Simulation summary

compound & space group & case & theory & remark & result & experiment \\
\hline
Y2MnIr2Al9 & Cmcm & - & GGA-PBE & - & average volume per atom 16.8 Å³/atom & - \\
InGaAlP3 & Cm & pressure: 4 GPa & HSE06@PBE & - & computed band gap E_g 2.17 eV & - \\
AgInSn2 & C2/m & - & GGA-PBE & - & D(E) averaged from about 0.2 eV below to about 0.2 eV above E_F 0.442 states/eV per atom; Fermi velocity averaged over the Fermi surface 10.41 10⁵ m/s & - \\
Cs4MnCo3F12 & C2/m & - & r²SCAN & - & maximum atom-resolved spin moment 4.600 μB & - \\
KMnH3 & Pm-3m & - & GGA-PBEsol & - & bulk modulus K 46 GPa & - \\
ZnGeS2 & P4/nmm & pressure: 2 GPa & rVV10 & - & average volume per atom 22.5 Å³/atom & - \\
CuAu-ordered Ga2SbAs & P-4m2 & -0.5% biaxial strain in the (001) plane & GGA-PBE & without LO-TO splitting & top zone-centre optical mode 227 1/cm & - \\
CsNaSe & F-43m & - & MACE-MPA-0 (machine-learned potential) & without LO-TO splitting & top zone-centre optical mode 95 1/cm & - \\
PbZnSnSe4 & I-4 & uniaxial strain ε = +1% along [001] & GGA-PBEsol & - & average volume per atom 30.5 Å³/atom & - \\
Ge2CO2 & I-4m2 & biaxially strained by +1% in the (001) plane & SevenNet-l3i5+D3(BJ) (machine-learned potential) & doubtful: it relaxed to a cell whose proportions differ from the given one's by over 8% & E(ε) − E(0) 1.521 meV per atom; average in-plane stress (σ_xx + σ_yy)/2 (tensile > 0) 1.811 GPa & - \\
Lu2Cu9Cr3As7 & Pm & - & GGA-PBE & - & net magnetization 0.16 μ_B/atom & - \\
KY2AgO4 & C2/m & biaxially strained by -0.8% in the (010) plane & GGA-PBEsol & - & E(ε) − E(0) 1.270 meV per atom; average in-plane stress (σ_xx + σ_yy)/2 (tensile > 0) -1.522 GPa & - \\
Ruddlesden-Popper Sr2TiO4 & I4/mmm & - & revTPSS & - & computed E_g (direct) 2.273 eV & - \\
Cd2SeTe & P3m1 & - & LDA & - & average volume per atom 30.5 Å³/atom & - \\
Ni3Pd & P-6m2 & - & EAM (force field) & - & bulk modulus K 141 GPa & - \\
TiCoGe & P-62m & biaxially strained by +1.5% in the (0001) plane & GGA-PBE & - & unit cell dimension a 6.269 Å; c lattice constant 3.686 Å; ρ_calc 7.125 g/cc; mean nearest-neighbour distance 2.477 Å; distance from germanium to the closest atom in its first coordination shell 2.398 Å; d_max from Ge to its first coordination shell 2.674 Å & unstrained TiCoGe (Fe2P type, hexagonal, P-62m): a = 6.222, c = 3.727 Å (X-ray diffraction) \\